Calculated properties

With binary-encounter-Bethe (BEB) theory on G0W0 levels//ωB97X-D3(BJ), we obtain for gaseous GaBr3(thf) (name: tribromo(tetrahydrofuran)gallium) (remark: not checked against measurements) an electron energy E_max at peak ionization cross section of 70 eV.

Calculations on gallium substituting for silicon adjacent to a carbon vacancy defect in 4H-SiC (4H host, defect charge -1, C site (C–Si 4 × 1.89 Å) and Si site (Si–C 4 × 1.89–1.90 Å)) with DFT-r2SCAN (remark: such values missed their lab check; the frozen core may make Si's shifts 10 to 20% too large) yield an initial-state chemical shift of the silicon 2p binding energy for one atom 2.2 Å from the centre of the defect, referenced to the perfect lattice of -0.66 eV, an initial-state chemical shift of the silicon 2p binding energy for one atom 2.3 Å from the centre of the defect, referenced to the perfect lattice of -0.10 eV, an initial-state chemical shift of the silicon 2p binding energy for one atom 2.4 Å from the centre of the defect, referenced to the perfect lattice of -0.27 eV, an initial-state chemical shift of the silicon 2p binding energy for one atom 2.9 Å from the centre of the defect, referenced to the perfect lattice of -0.53 eV, an initial-state Si 2p ΔBE referenced to the defect-free host (1 atom, distance to defect center 3.2 Å, algebraic minimum over 2 nonequivalent sites at that distance) of -0.53 eV and a Si 2p BE(defective) − BE(pristine), initial state only, single atom, higher-valued of 2 kinds of site at 3.2 Å from the defect centre of -0.46 eV.

Calculations on the surface reaction CH3CH(CH2)OH_ads → CH3C(CH2)OH_ads + H_ads on single-crystal Pt(111) with RPBE//rev-vdW-DF2 yield an energy barrier for the surface reaction from the adsorbed initial state of 0.35 eV.

Calculations on a substitutional sodium impurity in diamond (C) (charge -2, spin 1/2, about C3v symmetry, nucleus: Na with 12 C at 1.86 to 2.57 Å, part of the defect, 1.86 Å from the atom with the most spin) with PBEsol on HSE06 geometries (remark: not a gapped ground state in this method) yield a ²³Na nuclear quadrupole coupling constant of 0.91 MHz and a N↑ − N↓ in the atom's Voronoi cell of 0.055 electrons.

With HSE06 ΔSCF on r2SCAN+rVV10 geometries, we obtain for a surface O atom (bonded to 2 Al, and to Ga of the adsorbate; accepting an H bond from O; level with the adsorbate-free surface's top heavy atom) beside the adsorbed product of the step O-H* + GaEt3 → O-GaEt2* + C2H6 on surface-hydroxylated (0001) α-Al2O3 (areal density of bridging OH = 15.3 nm⁻²) (adsorbed at an areal density of 0.73/nm²) (remark: its lab check passed, but had no case like this; the product may have lower forms) a ΔEB(O 1s) relative to the substrate line of -0.32 eV.

Calculations on a surface Hf atom (bonded to 6 O, and to O of the adsorbate; 3.0 Å below the adsorbate-free surface's top heavy atom) beside intact adsorbed SiMe3(OH) on amorphous HfO2 with 6.7 OH per nm² (coverage 0.84 per nm²) with r2SCAN ΔSCF on r2SCAN+rVV10 geometries (remark: its lab check passed, but had no case like this; one small patch, and a learned potential made the glass; its calibration, in a metal, may not carry over; less sure for a transition metal in a compound) yield a Hf 4f7/2 binding energy (referenced to the vacuum level of the adsorbate-free surface, calibrated to one measured line) of 20.97 eV.

Calculations on the second transition state in the aqueous cleavage of the Ge-Si bond of Ge(OH)3-SiH3 (a cluster model of SiGe) by HF2⁻ with NH4⁺ (3 further explicit waters, etchant at 1 mol/L, its parts already together, associative path; at this point: Ge-Si breaks and 2 H transfers) with ωB97M-V/SMD//B3LYP-D4 yield a Ge-Si WBO (bond to leaving group) of 0.08, an IAO-derived charge of the germanium center of 1.80 e and a q_IAO(leaving Si) of -0.25 e.

With r2SCAN ΔSCF on r2SCAN+rVV10 geometries, we obtain for a surface S atom (bonded to 3 Zn; accepting an H bond from O; 2.0 Å below the adsorbate-free surface's top heavy atom) beside reacted atomic O (turned into OH (with H from the slab, on S)) on zinc-blende ZnS(110) at one H2S per top Zn, of which 1/3 have split into SH and H (adsorbed at an areal density of 0.82/nm²) (remark: its lab check passed, but had no case like this; the surface is metastable, as it has a lower form; other products may be lower) a S 2p3/2 binding energy (referenced to the vacuum level of the adsorbate-free surface, calibrated to one measured line) of 166.09 eV, a ΔEB(S 2p3/2) relative to the substrate line of -0.28 eV, a ΔBE_initial(S 2p3/2) vs. substrate peak of -0.45 eV and a S 2p3/2 core-level shift from the substrate line (final-state part only) of 0.17 eV.